Calculations on an O vacancy near the interface of amorphous La2O3 on amorphous SiO2 (3.1 Å into the amorphous La2O3 from interface 1, at a site bonded to 4 La, Fermi level at the VBM of amorphous La2O3, against O2 molecules) with HISS (remark: one site in one model; not checked against measurements) yield a formation energy (charge +1) of 1.45 eV and a formation energy (charge 0) of 6.10 eV.